DFT results

Compound; Symmetry; Case; Method; Remark; Result; experimental value
hydroxylated α-Al₂O₃(0001) (15.3 bridging OH/nm²); -; "band of the O-H stretch of hydrogen-bonded OH bonded to two Al (the lower in wavenumber of 2 such; one mode per cell) at the reacting site before the step O-H* + O-HfCl3* → (O)2HfCl2* + HCl (earlier: HfCl4 binds at O-H and loses Cl as HCl), cell area 1.4 nm²"; GGA-PBEsol; not checked against measurements; integrated IR absorption intensity per cell, polarised along the surface normal 8.0 km/mol; -
alpha-tungsten monoboride; I4₁/amd; -; GGA-PBEsol; -; "lattice parameter a 3.1196 Å; lattice parameter c 16.8646 Å"; a = 3.115, c = 16.93 Å (α, MoB type)
the aqueous cleavage of the Si-N bond of SiF3-NHBH2 (a cluster model of SiBN) by OH⁻; -; 3 further explicit waters, etchant at 1 mol/L, an alternative to the lowest path found, associative path; ωB97M-V/SMD//B3LYP-D4; "this method missed its lab check; ωB97M-V's Si-N barriers are far below those from measured etch rates"; Δ‡G at 25 °C (greatest increase from the reactants or any preceding local minimum) 98.8 kJ mol⁻¹; -
bare Cu(110); -; ordered monolayer of the thiol C6H6S (R-SH → RS* + ½ H2, R = phenyl); optB88-vdW on rev-vdW-DF2 geometries; "this kind of calculation missed its lab check; without the metal adatoms that real thiolates bind; at one density or more, a ring has leant over, and binds through its carbons"; surface coverage that minimizes the energy per molecule (out of 3.19, 3.72 and 4.46) 3.19 molecules/nm²; -
a-InGaZnO (In:Ga:Zn = 1:4:1); -; "O atom (bonded to 1 In and 2 Ga; 2.61 Å from the defect) at an O vacancy holding one H (charge -1; as H on metal; the missing O was bonded to 3 Ga; nearest metals Ga at 1.6 Å, Ga at 1.7 Å, Ga at 2.1 Å, Ga at 3.4 Å and Ga at 3.5 Å)"; r²SCAN; "such values missed their lab check; a learned potential made the glass; metals trap two of the electrons, and in HSE06 such forms are almost never as stable as charge +1"; "¹⁷O quadrupolar coupling constant C_Q 5.10 MHz; electric field gradient asymmetry parameter 0.20"; -
SiH₃Cl* on N(CH₃)₂-precovered Si-terminated t-MoSi₂(112) (4.0 N(CH₃)₂ per nm²); -; surface cell area 1.24 nm²; r²SCAN+rVV10//rev-vdW-DF2; the same calculation in rev-vdW-DF2 missed its lab check on clean surfaces; "adsorption energy E_ads (negative = bound) -0.33 eV; adsorption energy penalty vs. the clean surface (positive = weaker binding) 0.01 eV"; -
clean In₀.₅Ga₀.₅As(110) slab; -; O atom (bonded to O, and to Ga of the surface) of intact adsorbed O3, coverage 0.69 × 10¹⁴ cm⁻²; r²SCAN ΔSCF on r²SCAN+rVV10 geometries; "its lab check passed, but had no case like this; the alloy is an ordered stand-in; at best metastable, as a reacted form is lower; less sure, as electrons probably drifted into a level that the hole pulls down"; binding energy E_b of the oxygen 1s level with respect to the vacuum level of the surface without adsorbates (calibrated to one measured line) 535.67 eV; -
dissociation of Rh(acac)3* into Rh(acac)2* and acac* on Rh(211) with 5.6 preadsorbed O atoms per nm²; -; 1.78 nm² cell, acac: acetylacetonate; harmonic transition-state theory on r²SCAN+rVV10//rev-vdW-DF2; "the same calculation in rev-vdW-DF2 missed its lab check on clean surfaces' barriers; DFT didn't follow the whole path; the slab's lower magnetic state isn't used; may be too fast, as any rise to the separated fragments isn't counted"; "log10 of the forward rate constant in s⁻¹ at 200 °C 2.6; log10 of the forward rate constant in s⁻¹ at 300 °C 4.6; log10 of the forward rate constant in s⁻¹ at 400 °C 6.1"; -
Si dangling bond (backed by three Si) with added F near the interface of SiO2 on Si0.75Ge0.25(001) strained to Si; -; Si₀.₇₅Ge₀.₂₅ side of interface 2, d = 0.8 Å; HSE; "one site in one model; the site was built around H, so may be tight; a lower structure may be missing; not checked against measurements"; "F dissociation energy to an interstitial site 8.4 Å into Si₀.₇₅Ge₀.₂₅, E_F at E_V of Si₀.₇₅Ge₀.₂₅ (positive if bound) 2.47 eV; binding energy of F (positive for bound) referenced to the F interstitial 8.4 Å deep in Si₀.₇₅Ge₀.₂₅, E_F at midgap of Si₀.₇₅Ge₀.₂₅ 2.93 eV; binding energy (positive if bound) relative to interstitial F 8.4 Å into the Si₀.₇₅Ge₀.₂₅, Fermi level at the CBM of Si₀.₇₅Ge₀.₂₅ 2.46 eV"; -
a-InGaZnO (In:Ga:Zn = 3:1:1); -; "In atom (bonded to 5 O; 2.29 Å from the defect) at an O vacancy holding one H (charge +1; as H on metal; the missing O was bonded to 2 In and 2 Zn; nearest metals Zn at 1.5 Å, In at 2.2 Å, In at 2.3 Å, Zn at 2.3 Å and Zn at 3.4 Å)"; HSE06 on r²SCAN geometries; "such values missed their lab check, which had only other elements; a learned potential made the glass"; ¹¹⁵In quadrupolar coupling constant C_Q 143 MHz; -
elementary step Ir(C₂H₅)(CO)₃* + * → Ir(CO)₃* + C₂H₅* on Ir(111); -; -; rev-vdW-DF2; -; "Ir-C bond length in the transition state (breaking bond) 2.26 Å; magnitude of the TS imaginary frequency with the slab atoms held fixed 310 cm^-1; q_Bader(ads) at the TS -0.58 e; zero-point vibrational energy correction to the forward reaction barrier -0.08 eV"; -
amorphous Al₂O₃ film on amorphous InGaZn₄O₇; -; "Al atom (bonded to 4 O at 1.69 to 1.95 Å; 3.2 Å from the defect's centre; 0.3 Å into the amorphous InGaZn4O7 from the interface) at an O vacancy (charge 0; 1.0 Å into the amorphous InGaZn4O7 from the interface) in a stack"; HSE06 ΔSCF; "atoms' shifts narrowly missed their lab check; one small model of the interface; includes a wider rearrangement of the stack; atoms move off their sites; the frozen core made Al's shifts 12% off in test molecules"; ΔE_B(Al 2p) relative to the same atom in the defect-free system 0.41 eV; -
the aqueous oxidation of the Ge-Ge bond of Ge(GeH3)(SiH3)(OH)-GeH3 (a cluster model of SiGe) by H2O2; -; 3 further explicit waters, etchant at 1 mol/L, one-step oxidation; ωB97M-V/SMD//B3LYP-D4; "this method missed its lab check; a lower path may exist; ωB97M-V's barriers for Ge and SiGe are far above those from measured etch rates"; "ΔE‡_elec(gas) contribution to ΔG‡ (25 °C) 61.3 kJ mol⁻¹; implicit solvation term in ΔG‡ (25 °C) 35.2 kJ mol⁻¹; vibrational zero-point term in the activation Gibbs energy at T = 25 °C 0.2 kJ mol⁻¹; thermal enthalpy contribution to ΔG‡ at 25 °C 0.7 kJ mol⁻¹; entropic component of the activation free energy (−TΔS, 25 °C) 51.9 kJ mol⁻¹"; -
amorphous In-Ga oxide (In:Ga = 3:1); -; Ga atom (bonded to 5 O at 1.82 to 2.12 Å), defect-free, quenched sample 7; HSE06 on r²SCAN geometries; "such values missed their lab check; a learned potential made the glass"; C_Q (e²qQ/h) of ⁷¹Ga 21.9 MHz; -
monoclinic ZrO2; P21/c; Tc on Zr's site, charge 0, spin 3/2, about C1 symmetry, nucleus: O with 1 Tc at 1.97 Å and 2 Zr at 2.09 to 2.11 Å, 1.97 Å from the atom with the most spin; r²SCAN on HSE06 geometries; in a test radical the isotropic part was over 25% off the all-electron value; "a_iso(¹⁷O) -3.63 MHz; A_dip(¹⁷O) (A∥ = A_iso + 2A_dip) 2.65 MHz"; -
the aqueous cleavage of the Si-N bond of Si(OH)3-NHSiH3 (a cluster model of silicon nitride) by acid hydrolysis with H3O⁺; -; 6 further explicit waters, etchant at 1 mol/L, associative path; LC-ωPBE-D3(BJ)/SMD//B3LYP-D4; "this method missed its lab check; ωB97M-V's Si-N barriers are far below those from measured etch rates"; "Δ‡G at 25 °C (greatest increase from the reactants or any preceding local minimum) 41.2 kJ mol⁻¹; decadic logarithm of the Eyring–Polanyi rate per bond in s⁻¹ at 25 °C with etchant at 1 mol dm⁻³ 5.6"; -
O adsorbed at 4.4 per nm² on H-terminated Ge(110) (one H on each top Ge); -; reaction H2O(g) → O(surface) + H2(g), 1.36 nm² surface cell; rev-vdW-DF2//r²SCAN+rVV10; r2SCAN+rVV10 missed its lab check on metals; mean energy change of the reaction on going from zero to this coverage -0.31 eV; -
the second transition state in the aqueous cleavage of the Si-Si bond of SiH2-Si on an edge of a ten-atom cage cut from silicon and capped with H, as on a (100) face (a cluster model of silicon) by water (helped by H3PO4); -; "3 further explicit waters, etchant at 1 mol/L, direct path with no adduct; at this point: 2 H transfers"; B3LYP-D4/C-PCM; -; "Si–Si(leaving group) distance 4.156 Å; modulus of the imaginary frequency ω_i 774 cm^-1"; -
bare (0001)-oriented β-Si₃N₄ surface; -; "surface Si atom (bonded to 3 N, and to N of the adsorbate; 0.2 Å below the adsorbate-free surface's top heavy atom; Si-N 1.63 to 1.79 Å, Si-adsorbate N 1.86 Å) beside intact adsorbed SiH2(NEt2)2, coverage 0.67 × 10¹⁴ cm⁻²"; r²SCAN on r²SCAN+rVV10 geometries; "the surface is metastable, as it has a lower form; partly dissociated, with a bond stretched by over 18%; at best metastable, as a reacted form is lower"; "Bader charge on Si in the ground state 3.03 e; Si Bader charge (core-hole state, incl. hole charge) 2.91 e"; -
the gas-phase reaction Hf(CH3O)3Cp + Si(OH)3(Si(OH)3) → Hf(Si(OH)3)(CH3O)2Cp + Si(OH)3(OCH3); -; "second reactant: a molecular model of an oxygen vacancy, which is an Si-Si bond; surface modeled: silica"; ωB97X-D3(BJ); -; "r(Hf–O) of the reacting bond in the first reactant 1.94 Å; MBO of the reacting Hf–O bond in reactant 1 1.02; first reactant's Hirshfeld charge on hafnium 0.73 e; interatomic distance of the second reactant's Si–Si bond involved in the reaction 2.32 Å; Mayer bond order (MBO) of the second reactant's reacting Si–Si bond 0.88; q_Hirshfeld(Si) at the reaction site in reactant 2 0.42 e"; -
vacant O site near the interface of orthorhombic-phase Hf₀.₅Zr₀.₅O₂(100) on amorphous Al₂O₃; -; 0.1 Å into the orthorhombic Hf0.5Zr0.5O2 from interface 2, total charge +1, reaction: H in the O vacancy → the vacancy + H on a nearby anion; HSE; "one path at one site in one model; the reactants have a lower arrangement; not checked against measurements"; E_a,fwd 3.03 eV; -
TiSi₂ (titanium disilicide); Fddd; K diffusion via vacancies, on the Si sublattice, in a pair with one Si vacancy, cell setting with a < b < c; PBEsol on r²SCAN geometries; "not checked against measurements; activation energies built on it missed their lab check"; "E_m along [11̄0] 2.00 eV; upper bound on the barrier to 3D long-range migration, E_m 2.09 eV; highest transition-state energy among the impurity hops, referenced to the ground-state impurity–vacancy complex 1.73 eV"; -
bare θ-TaN(0001), ending in Ta; -; "O atom (bonded to 3 Ta of the surface; one of 2 alike) of reacted MoO2Cl2 (split into ClMo (on Ta), 2 × O (on Ta) and Cl (on Ta)), coverage 1.12 × 10¹⁴ cm⁻²"; r²SCAN on r²SCAN+rVV10 geometries; "the surface is metastable, as it has a lower form; other products may be lower"; "Bader charge on O in the ground state -1.20 e; O Bader charge (core-hole state, incl. hole charge) -0.78 e; adsorbate's uptake of Bader electrons in response to core ionisation (overstates the charge transfer) 0.65"; -
amorphous In-Ga-Zn oxide (In:Ga:Zn = 2:1:3); -; "O atom (neighbours Zn at 1.88 Å (which has 4 O), Zn at 1.90 Å (4 O), In at 2.15 Å (5 O); 3.49 Å from the defect) at an O vacancy holding one H (charge -1; as H on metal; the missing O was bonded to 3 In and 1 Zn; nearest metals In at 2.0 Å, Zn at 2.4 Å, In at 2.4 Å, In at 2.5 Å and Zn at 2.9 Å)"; LAK on r²SCAN geometries; "such values missed their lab check; a learned potential made the glass; metals trap two of the electrons, and in HSE06 such forms are almost never as stable as charge +1; includes a lasting rearrangement of the glass"; "¹⁷O quadrupolar coupling constant C_Q 3.79 MHz; electric field gradient asymmetry parameter 0.67"; -
gas-phase ion-pair formation e⁻ + Ni(CO)2(NCMe) → Ni(CO)(NCMe)⁻ (rearranged) + CO⁺ + e⁻; -; NCMe: acetonitrile; r²SCAN-D4//ωB97X-D3(BJ); "not checked against measurements; the double hybrid and the other functionals disagree"; minimum energy thermochemically required for the reaction at 0 K 14.69 eV; -
IrSi (iridium monosilicide); Pnma; freestanding 1.25 nm thick membrane with (101) surface orientation, made, 18-atomic-layer slab, Ir-terminated on both sides, unrelaxed spacing of 0.21 Å to the subsurface Si layer; PBEsol on rescaled r²SCAN geometries; functionals differ widely on its moments; maximum atomic magnetic moment 0.00 Bohr magnetons; -
a-SiOC (9 at.% C, H-free, Si₄₂C₁₀O₆₄ supercell); -; reaction Si-C + H2S → Si-SH + H-C of one molecule with one Si-C bond, avg. over 3 typical bond sites; r²SCAN+rVV10; "this method missed its lab check on reaction energies; the glass is a bond-switching model; many such bonds gave no path"; energy of reaction from the separated gas molecule and glass, negative when energetically favored 1.11 eV; -
AlN (aluminium nitride); -; point defect Co_Al, defect charge +1, electron spin 5/2, point symmetry close to C_3v; HSE; -; "total spin population on the Al atoms 0.14 electrons; total spin population on the Co atoms 3.17 electrons; total spin population on the N atoms 1.69 electrons"; -
interstitial hydrogen near the Si₃N₄/Si(001) heterointerface; -; host a-Si₃N₄, depth from interface 2: 1.5 Å, bonded neighbors: 1 N at q = +1, 1 Si at q = -1; HISS; "one site in one model; one charge is only metastable; the H stays a proton, with its electrons on the stack's own atoms; the same calculation in HSE06 missed its lab check"; ε(+1/0) − E_VBM, Si 2.20 eV; -
amorphous In-Ga-O with In:Ga = 2:1; -; "O atom (bonded to 2 In and 1 Ga; 3.49 Å from the defect) at an O vacancy with one H 2.6 Å away (charge -1; as H on metal; the missing O was bonded to 2 In and 1 Ga; the metals nearest to the vacant site are In at 1.4 Å, In at 1.9 Å, Ga at 2.2 Å, In at 3.4 Å and In at 3.4 Å)"; r²SCAN; "such values missed their lab check; a learned potential made the glass; metals trap two of the electrons, and in HSE06 such forms are almost never as stable as charge +1"; "¹⁷O quadrupolar coupling constant C_Q 5.87 MHz; electric field gradient asymmetry parameter 0.31"; -
amorphous Ga-Zn oxide (Ga:Zn = 5:1); -; "O atom (bonded to 3 Ga; 2.62 Å from the defect) at an O vacancy (charge +2; the missing O was bonded to 3 Ga; nearest metals Ga at 2.3 Å, Ga at 2.3 Å, Ga at 2.9 Å, Ga at 3.0 Å and Zn at 3.3 Å)"; LAK on r²SCAN geometries; "such values missed their lab check; a learned potential made the glass; includes a lasting rearrangement of the glass"; ¹⁷O quadrupolar coupling constant C_Q 5.07 MHz; -
SiC; F-43m; F on C's site at the C core of the Lomer edge dislocation, Burgers vector 1/2⟨110⟩, line along ⟨110⟩, glide plane (001), core structure: 5/7 ring, one defect per 12.3 Å of line; r²SCAN; "this method missed its lab check in Si; may be much too strong, as the cell's other dislocations add to the shear; an electronic state is unsure; the crystal between the cell's cores is strongly sheared"; "defect–dislocation interaction energy, attraction counted as positive, Fermi energy 0.34 eV above the valence band edge 1.58 eV; defect–dislocation interaction energy, attraction counted as positive, Fermi energy 1.66 eV above the valence band edge 2.77 eV"; -